* wurtzite CdSe [P63mc, no. 186], Na atom occupying a Cd lattice site (NaCd): r2SCAN+rVV10 with HSE06 band edges + a hydrogenic model with r2SCAN's band mass (remark: spin-orbit coupling matters here, and is left out; this method missed its lab check) charge-state transition level (0/-1) referenced to the VBM 0.10 eV, charge-state transition level (0/-1) under the CBM 1.49 eV; vs experiment: CdSe (P63mc): defect level above the valence band 0.109 eV (for Na, acceptor)
* hexagonal La2O3 [P-3m1], Ge on La's site next to a vacancy of O, in its lowest form at each charge: DD-r2SCAN (remark: not checked against measurements) charge-state transition level (+1/-1) referenced to the VBM 4.62 eV, dε(+1/-1)/dP, referenced to the VBM 17 meV/GPa, pressure derivative of the (+1/-1) level depth below the conduction-band minimum -14 meV/GPa